the reaction Ti(C2H5)CpCl2* + H* → TiCpCl2* + C2H6* on Al-terminated γ-TiAl(110) was studied in harmonic transition-state theory on optB88-vdW//rev-vdW-DF2 (remark: the same calculation in rev-vdW-DF2 missed its lab check on barriers; the barrier may be far too high, as the path may not begin at the reactant's lowest pose), where its log₁₀(k_1/s⁻¹), forward step, per site with θ = 1 for each adsorbed reactant, T = 200 °C equals -1.6, its log₁₀(k_1/s⁻¹), forward step, per site with θ = 1 for each adsorbed reactant, T = 300 °C equals 1.0, its log₁₀(k_1/s⁻¹), forward step, per site with θ = 1 for each adsorbed reactant, T = 400 °C equals 2.8 and its log10 of the reverse rate constant in s⁻¹ at 300 °C, per site at unit coverages equals -6.6.
An O atom (bonded to 2 In and 1 Ga; 2.48 Å from the defect) at interstitial H (charge -1; as H on metal; nearest metals In at 1.7 Å, Ga at 1.9 Å, Ga at 2.9 Å, In at 3.4 Å and In at 3.5 Å) in amorphous form of InGaZnO4 was studied in r2SCAN meta-GGA (remark: not checked against measurements; a learned potential made the glass; usually not the lowest form at this charge; without the cell's charged background, about 0.2 eV higher per unit of positive charge; with the core hole its sign may differ), where its initial-state O 1s core-level binding energy shift relative to the O average in the defect-free film equals -0.10 eV and its initial-state chemical shift of the O 1s XPS binding energy from the same atom's defect-free value equals -0.22 eV.
Within r2SCAN meta-GGA, the growth-type intrinsic stacking fault (I1) on (0001) in Ru (ruthenium) (P63/mmc, #194) (under 2% tensile biaxial strain in the plane) (remark: not checked against measurements) is found to have a planar fault energy of 383 mJ/m².
Within HSE06 on r²SCAN geometries, an O atom (bonded to 3 In at 2.06 to 2.15 Å) in amorphous form of In2O3 (defect-free, quenched sample 1) (remark: such values missed their lab check; a learned potential made the glass) is found to have a ¹⁷O quadrupole coupling C_Q (eQV_zz/h) of 5.52 MHz.
Within HSE06 hybrid DFT, a H_i center in h-boron nitride (P63/mmc, #194) (with the pure elements as reservoirs) (remark: not checked against measurements) is found to have a formation energy ΔE_f with the Fermi level at the center of the bandgap of 1.87 eV, an energetically most favorable charge state, Fermi level halfway between VBM and CBM of 1 e, a formation energy at the VBM for charge state +1 of -0.89 eV and a formation energy at the VBM for charge state -1 of 5.27 eV.
Co segregant at the Σ3 (111)[1-10] STGB in bcc Nb (one solute atom per 0.76 nm²) was studied in r2SCAN meta-GGA (remark: not checked against measurements; a lower structure of the clean boundary exists; the host has moments that may be an artifact), where its segregation energy to the free surface, referenced to a substitutional solute in bulk Nb, most favourable site on either fracture surface (negative favours segregation) equals -0.58 eV.
A Ga atom (with a share of the trapped electrons; neighbours O at 1.86, 1.93 and 1.95 Å; nearest metal In at 2.69 Å; 2.95 Å from the defect) at interstitial H (charge -1; as a hydroxyl; nearest metals In at 2.4 Å, In at 2.5 Å, In at 2.9 Å, Ga at 2.9 Å and Ga at 3.3 Å) in amorphous In-Ga-Zn oxide (In:Ga:Zn = 3:1:1) was studied in HSE06 ΔSCF on r²SCAN geometries (remark: not checked against measurements; a learned potential made the glass; metals trap two of the electrons, and in HSE06 such forms are almost never as stable as charge +1; without the cell's charged background, about 0.2 eV higher per unit of positive charge), where its Ga 2p BE shift vs. mean Ga BE of the defect-free film equals -0.22 eV.
Within r²SCAN ΔSCF on r²SCAN+rVV10 geometries, a surface Ta atom (bonded to 5 N, and to Cl of the adsorbate; level with the adsorbate-free surface's top heavy atom) beside reacted Cl2 (split into 2 × Cl (on Ta)) on distorted form of the adsorbate-free c-TaN(100) surface (coverage 0.65 per nm²) (remark: its lab check passed, but had no case like this; the thin slab distorts; the surface is metastable, as it has a lower form; the slab is probably too thin, so it may be 0.4 eV off; other products may be lower) is found to have a binding energy offset of the tantalum 4f7/2 photoemission peak from the substrate's own peak of 0.30 eV, a Ta 4f7/2 core-level shift excluding final-state screening, relative to the same line of the substrate of 0.09 eV and a final-state (screening) contribution to the Ta 4f7/2 binding energy shift from the substrate line of 0.21 eV.
An In atom (bonded to 6 O; to 5 O without the defect; 2.97 Å from the defect) at interstitial H (charge -1; as a hydroxyl; nearest metals Ga at 2.4 Å, In at 2.8 Å, In at 3.0 Å, In at 3.1 Å and In at 3.1 Å) in amorphous In-Ga-Zn-O (In:Ga:Zn = 10:1:1) was studied in LAK on r²SCAN geometries (remark: such values missed their lab check, which had only other elements; a learned potential made the glass; metals trap two of the electrons, and in HSE06 such forms are almost never as stable as charge +1; includes a lasting rearrangement of the glass), where its ¹¹⁵In quadrupole coupling C_Q (eQV_zz/h) equals 169 MHz.
the aqueous cleavage of the Si-O bond of SiF3-OSi(OSiH3)3 (a cluster model of SiO2) by H3PO4 (3 further explicit waters, etchant at 1 mol/L, associative path) was studied in r²SCAN-D4/SMD//B3LYP-D4 (remark: this method missed its lab check; in ωB97M-V/SMD it lies below a neighboring minimum, so is no barrier from that side), where its ΔG‡(TS1) vs. separated reactants (Si–O formation, 25 °C) equals 14.1 kJ mol⁻¹ and its ΔG of TS2 vs. separated reactants (H transfer, 25 °C) equals 26.6 kJ mol⁻¹.
Within GGA-PBEsol, silicon atoms randomly occupying molybdenum lattice sites in MoSi2 (molybdenum disilicide) (I4/mmm, #139) (5.8 per 100 lattice sites, or 17% of the Mo sites) is found to have a shortest Mo–Mo distance of 3.09 Å, a d_min(Mo–Si) of 2.51 Å and a shortest Si–Si distance of 2.36 Å.
an isolated neutral Al–V atom pair (lowest electronic state found, spin-unrestricted) was studied in scalar-relativistic r²SCAN, where its net number of unpaired spins at a separation of 0.15 Å equals 2, its net number of unpaired spins at a separation of 0.2 Å equals 2, its net number of unpaired spins at a separation of 0.25 Å equals 2, its net number of unpaired spins at a separation of 0.3 Å equals 2, its net number of unpaired spins at a separation of 0.35 Å equals 2 and its net number of unpaired spins at a separation of 0.4 Å equals 2.
Within rev-vdW-DF2, adsorbed SiBr on Si-terminated NbSi2(10-12) is found to have a shortest Si(adsorbate)–Si(surface) bond length of 2.40 Å, a d_min(Si–Nb), adsorbate Si to surface Nb of 2.66 Å and a d(Si–Br) in the adsorbate of 2.25 Å.
the gas-phase reaction GaF3(PH3) → GaF3 + PH3 was studied in r²SCAN-D4//PBE0-D3(BJ) (remark: this method missed its lab check), where its bond strength as the dissociation enthalpy at T = 298 K equals 90.3 kJ mol⁻¹.
Within RPBE at r²SCAN's lattice, the Si_N-Va_N associate in beta-silicon nitride (charge +1, C1 symmetry, atom: the defect's Si, with 1 N and 3 Si as neighbours) is found to have an ω_E (stiffest axis, all other atoms clamped) of 523 cm^-1.
A Sc_C center in cubic diamond (carbon) (charge +1) was studied in HSE06 (partly with r²SCAN force constants) + T-matrix (remark: not checked against measurements; rough, as its electronic state depends on the k-points), where its resonance frequency for phonon scattering equals 4.3 THz.
Within r2SCAN meta-GGA, a Sr_C center in 4H-silicon carbide (P63mc, #186) (on the 2a site with 4 Si neighbours at a mean 1.89 Å) (remark: this charge state isn't settled) is found to have a QTAIM charge of the Sr atom with the defect in the +2 charge state of 1.21 e.
Within LAK on r²SCAN geometries, a Zn atom (neighbours O at 1.86, 1.94 and 2.24 Å; H at 1.69 Å; nearest metal Ga at 2.77 Å; 1.69 Å from the defect) at an O vacancy holding one H (charge 0; as H on metal; the missing O was bonded to 1 In and 3 Zn; nearest metals Zn at 1.7 Å, In at 1.9 Å, Zn at 2.1 Å, Zn at 2.6 Å and Zn at 3.5 Å) in amorphous In-Ga-Zn-O (In:Ga:Zn = 1:1:2) (remark: a learned potential made the glass; it may ionize in a larger cell; this form is never the stable one in HSE06) is found to have a s-channel spin population in the atom's projector augmented-wave sphere of -0.006 electrons, a p component of the local spin magnetization in the PAW sphere of 0.002 electrons and a d contribution to the atomic spin moment inside the PAW sphere of 0.021 electrons.
the aqueous conversion of [Mg(NH2OH)(OH)(H2O)4]⁺ (octahedral, singlet, ligand bound by 1 amine N, protonated at O on N) to [Mg(NH2OH)(OH)(H2O)3]⁺ (trigonal bipyramidal, singlet, ligand bound by 1 amine N, protonated at O on N) (balanced by liquid water; ligand, in any protonation state: hydroxylamine) was studied in PBE0-D3(BJ)/SMD//B3LYP-D4 with no outer waters (remark: not checked against measurements), where its standard Gibbs energy difference (products − reactants) at 25 °C equals 17.3 kJ mol⁻¹.
A Ga atom (bonded to 4 O; 2.95 Å from the defect) at interstitial H (charge -1; as a hydroxyl; nearest metals Ga at 2.6 Å, Ga at 2.6 Å, Ga at 2.8 Å, Ga at 2.9 Å and Ga at 3.1 Å) in amorphous Ga2O3 was studied in HSE06 on r²SCAN geometries (remark: such values missed their lab check; a learned potential made the glass; metals trap two of the electrons, and in HSE06 such forms are almost never as stable as charge +1; includes a lasting rearrangement of the glass; the sign means little, as η is near 1), where its ⁷¹Ga quadrupole coupling constant (C_Q) equals -24.1 MHz.
a wurtzite ZnO(0001) film sandwiched between N-terminated NbN(111) electrodes under short-circuit conditions (8 cation planes thick, rock-salt NbN strained to fit the film, abrupt single-domain model) was studied in r²SCAN+rVV10 (remark: the same calculation in HSE06 missed its lab check; an electrode reconstructed; sensitive to the k-mesh; carriers spilled into the film in r2SCAN+rVV10, so barriers and fields reflect a pinned band edge, not the interface), where its n-type Schottky barrier with polarisation pointing away from the interface equals -0.59 eV, its E_C − E_F at the interface that the polarisation points towards equals -0.03 eV, its p-type SBH (polarization away from the interface) equals 1.78 eV and its p-type Schottky barrier with polarisation pointing towards the interface equals 1.22 eV.
CrB4 (chromium tetraboride) (Immm, #71) (r2SCAN structure, axes a < b < c) was studied in HSE06 + Boltzmann transport with a constant mean free path (remark: the same calculation in r2SCAN missed its lab check; the lattice has imaginary phonons at 295 K in one or more functionals; so anisotropic that a polycrystal's value can lie far from the mean), where its apparent charge-carrier density from the modulus of the mean Hall constant at 295 K equals 0.707 ×10²² cm⁻³ and its μ_H/λ at 295 K (mean free path λ in nm) equals 1.65 cm2/V·s.
Within HSE06 + Boltzmann transport with a constant mean free path, PtCu3 (Pm-3m) (r2SCAN structure) (remark: not checked against measurements) is found to have an orbital MR (B ⊥ I, Bλ = 100 T nm, three-axis average) of 0.74 %, an orbital MR (B ⊥ I, Bλ = 1000 T nm, three-axis average) of 17 %, a longitudinal orbital MR (three-axis average, field × mean free path = 100 T nm) of 0.14 % and a longitudinal orbital MR (three-axis average, field × mean free path = 1000 T nm) of 2.6 %.
The reaction C (adatom) + Sb (top layer) → C (top layer) + Sb (adatom) (incorporation of an adatom) on clean Sb-terminated Si(001)-(2×1) (2.36 nm² cell) was studied in rev-vdW-DF2//r²SCAN+rVV10 (remark: not checked against measurements; a structure isn't fully relaxed; includes a rearrangement of the surface; its electronic state is in doubt), where its incorporation energy, with negative values meaning that incorporation is favored equals -2.00 eV.